| Compound | Symmetry | System | Method | Remark | Result |
|---|---|---|---|---|---|
| Zr3GeN | Cmcm | - | optB88-vdW | - | density of states within about 0.4 eV of the Fermi level 0.486 states/eV per atom |
| Ge3Si7C2 | P3m1 | - | OFR2 | - | density of states within about 0.4 eV of the Fermi level 0.091 states/eV per atom |
| Hf2ZrPd9 | P4/mmm | neutral Zr antisite on the Pd site (site 3 of 4), 24-site supercell | PBEsol | doubtful: the average over energy may be far from the value at the Fermi level itself, and can even change the other way | density of states within about 0.4 eV of the Fermi level 0.376 states/eV per atom |
| Zr2Co2Au | P4/mbm | neutral Co-on-Zr antisite, 30-atom cell | AM05 | - | density of states within about 0.4 eV of the Fermi level 1.012 states/eV per atom; spin polarisation near the Fermi level -7.52 %; net spin moment of the cell 2.497 μB; largest spin moment on one atom 1.432 μB |
| GeSi4C2 | Cm | neutral H at an interstitial site, 42-site supercell | HSE06 | - | density of states within about 0.4 eV of the Fermi level 0.102 states/eV per atom |
| UWB4 | Cmmm | Zr substituting for U, 1 in 4 | LDA | - | density of states within about 0.4 eV of the Fermi level 0.699 states/eV per atom; largest spin moment on one atom 0.000 μB |
| NiAgAl2 | P4/mmm | - | PBEsol | - | density of states within about 0.4 eV of the Fermi level 0.274 states/eV per atom |
| Co3PtCu8Al2 | Pm | - | HSE06 | doubtful: the cell isn't fully relaxed | density of states within about 0.4 eV of the Fermi level 0.274 states/eV per atom; spin polarisation near the Fermi level -15.50 %; largest spin moment on one atom 2.260 μB; energy of mixing from Pt2Cu4Al and Co2Cu4Al in the R3m structure -30.71 meV/atom |
| HfPdNiAl | P63mc | Au on the Ni site, sublattice concentration 1/8 | MS-B86bl | - | density of states within about 0.4 eV of the Fermi level 0.503 states/eV per atom |
| CoPdZn6 | P4/mmm | neutral Pd vacancy, 32-atom cell | r²SCAN | - | density of states within about 0.4 eV of the Fermi level 0.474 states/eV per atom |
| Zr4PtGa3 | Pmm2 | neutral Ga antisite on the Pt site, 32-site supercell | HSE06 | - | density of states within about 0.4 eV of the Fermi level 0.531 states/eV per atom |
| Zr5Co2Ga | I4/mcm | Pb on the Ga site, sublattice concentration 1/4 | r²SCAN | - | density of states within about 0.4 eV of the Fermi level 1.032 states/eV per atom |
| V3C | Cmcm | Nb on the vanadium site (15-fold site), sublattice concentration 1/18 | r²SCAN | - | density of states within about 0.4 eV of the Fermi level 0.518 states/eV per atom |
| Mg5In6Al | Immm | neutral In vacancy (next to 1 Al, 4 In and 7 Mg), 36-atom cell | r²SCAN | - | density of states within about 0.4 eV of the Fermi level 0.381 states/eV per atom |
| ordered BaCu2Sn0.5Ge1.5 | C222 | Bi on the Ge site (4-fold site), sublattice concentration 1/9 | r²SCAN | - | density of states within about 0.4 eV of the Fermi level 0.485 states/eV per atom |
| RuCu4Al10 | I4/mmm | neutral C interstitial, 30-atom cell | PBEsol | - | density of states within about 0.4 eV of the Fermi level 0.296 states/eV per atom |